{"formula": "Mo(NMe2)4 adsorbed on amorphous SiO2 with 4.1 Si-CH3 per nm²", "case": "0.69 intact molecules per nm²", "xc": "r2SCAN+rVV10", "remark": "one small patch, and a learned potential made the glass", "surface distortion energy [eV]": 0.01, "E_def(adsorbate) [eV]": 0.06, "interaction energy (E_int) of the distorted fragments, adsorbate and surface [eV]": -0.73, "adsorption energy contribution from nonlocal vdW correlation [eV]": -0.55}
{"formula": "O-vacancy center near the interface of a nitrided SiO2 gate dielectric on polar-oriented 4H-SiC", "case": "nitrided SiO2/4H-SiC(000-1) interface 2 (C face), 4.3 Å into the a-SiO2, site coordinated by 2 Si", "xc": "TASK", "remark": "one site in one model; a metastable level in HSE06; not converged with the cell's size; the same calculation in HSE06 missed its lab check", "defect level (+2/+1) above EV of 4H-SiC [eV]": 0.65}
{"formula": "2H-MoTe2", "sg": "P63/mmc", "case": "C on Te's site, with the pure elements as reservoirs", "xc": "r2SCAN+rVV10 with HSE06 band edges", "remark": "not checked against measurements", "defect formation energy with EF halfway between the VBM and CBM [eV]": 2.61, "equilibrium charge state for a mid-gap Fermi level [e]": 0.00}
{"formula": "Mg/Nb co-substituted GaN in the layered hexagonal phase, kept flat, with cation-site fractions of 16.7% and 8.33%, respectively", "case": "σ = 0, single SQS configuration, Ga36Mg8Nb4N48", "xc": "HSE06 on r2SCAN+rVV10 geometries", "remark": "not checked against measurements", "VBO vs. wurtzite phase, anion-site alignment [eV]": 0.42, "CBM relative to wurtzite CBM (aligned at the anions) [eV]": -0.45}
{"formula": "amorphous In-Ga-Zn-O (In:Ga:Zn = 4:2:3)", "case": "In atom (with a share of the trapped electrons; neighbours O at 2.07, 2.16, 2.19 and 2.23 Å; nearest metal In at 2.94 Å; 2.0 Å from the defect) at an O vacancy (charge 0; the missing O was bonded to 3 In; nearest metals In at 1.6 Å, In at 2.0 Å, In at 2.2 Å, Ga at 3.0 Å and Zn at 3.2 Å)", "xc": "LAK on r2SCAN geometries", "remark": "such values missed their lab check, which had only other elements; a learned potential made the glass; the sign means little, as η is near 1", "quadrupole coupling constant C_Q of ¹¹⁵In [MHz]": 89, "quadrupolar asymmetry": 0.99}
{"formula": "freestanding HfO2 membrane with (100) faces and 8 cation layers, derived from the tetragonal P42/nmc polymorph", "case": "indexing cell 3.6 Å × 3.6 Å × 5.2 Å, HF uptake of 1 per 37 Å² per side", "xc": "HSE06 on r2SCAN+rVV10 geometries", "remark": "not checked against measurements; it may have no barrier to the lower form; sensitive to the arrangement of H; only metastable; the k-mesh can miss a band edge", "ionization energy averaged over both surfaces [eV]": 8.31, "electron affinity χ (two-surface average) [eV]": 2.34, "computed band-gap energy (counting any surface states) [eV]": 5.97}
{"formula": "Hf(MeCp)2Me(OMe) adsorbed on hydroxylated monoclinic ZrO2(-111), with 4.5 bridging OH per nm²", "case": "coverage 0.75 per nm², intact", "xc": "r2SCAN+rVV10", "remark": "not checked against measurements", "adsorption energy E_ads (negative = exothermic) [eV]": -1.63}
{"formula": "alpha-Al2O3", "case": "P-on-Al substitution, most stable configuration of each charge state", "xc": "hybrid DFT (HSE06)", "remark": "not checked against measurements", "ε(+2/0) − E_VBM at ΔV/V = -1.5% (hydrostatic) [eV]": 4.904, "ε(+2/0) − E_VBM at ΔV/V = +1.5% (hydrostatic) [eV]": 4.681, "(+2/0) charge transition level above the VBM at -2% biaxial strain in the (001) plane [eV]": 4.861, "(+2/0) charge transition level above the VBM at +2% biaxial strain in the (001) plane [eV]": 4.493, "Fermi level above EV at which the stable charge state changes between +2 and 0, at -1% strain under uniaxial stress along [100] [eV]": 4.803, "Fermi level above EV at which the stable charge state changes between +2 and 0, at +1% strain under uniaxial stress along [100] [eV]": 4.739}
{"formula": "β-Ga2O3", "case": "pair made of a Ti-on-Ga substitution and a C-on-O substitution, charge +1, at a 3-fold site of O and a 6-fold site of Ga, Cs symmetry, atom: the defect's C, with 1 O, 2 Ga and 1 Ti as neighbours", "xc": "HSE06 at r2SCAN's lattice", "ωE (stiffest axis, all other atoms clamped) [cm⁻¹]": 751}
{"formula": "amorphous MoO3 with 4.1 × 10¹⁴ OH/cm² (model of Mo native oxide)", "case": "reaction Hf(NMe2)4 → Hf(NMe2)3* + NMe2* (Hf(NMe2)4 = tetrakis(dimethylamido)hafnium) at a full inhibitor layer of ethanol (bound by EtOH + OH* → C2H5O* + H2O; 3.4 per nm²), less one molecule per cell,, 1.46 nm² supercell", "xc": "HSE06-D3(BJ)//r2SCAN+rVV10", "remark": "not checked against measurements; a structure isn't fully relaxed; one patch of a glass that a learned potential made; other bonds change too", "E(adsorbed products) − E(separated reactants) [eV]": -2.17}
{"formula": "+2 charge state of the peroxide created when holes self-trap in an amorphous InGaZnO4 model cooled at 270 K/ps", "case": "on atoms within a few Å of an O site at the top of the valence band, originally bonded to Zn at 1.84 Å, Ga at 1.89 Å, Zn at 1.92 Å", "xc": "DD-PBE0", "remark": "a learned potential made the glass; not checked against measurements, and a related check on crystals missed; one site in one model", "(0/+2) charge transition level below the CBM [eV]": 2.09, "(0/+2) charge transition level above the VBM [eV]": 1.42}
{"formula": "c-In2O3", "case": "pair made of the O self-interstitial and a Si-on-In substitution, charge -1, on the In site with 6 O at 2.13 to 2.23 Å, atom: O with 1 Si at 1.63 Å and 3 In at 2.15 to 2.37 Å, part of the defect", "xc": "r2SCAN ΔSCF", "remark": "such values missed their lab check", "ΔEB(O 1s) relative to the perfect crystal [eV]": -0.05, "initial-state contribution to the O 1s core-level shift relative to the perfect crystal [eV]": -0.76, "final-state term of the O 1s CLS (referenced to the defect-free bulk) [eV]": 0.71}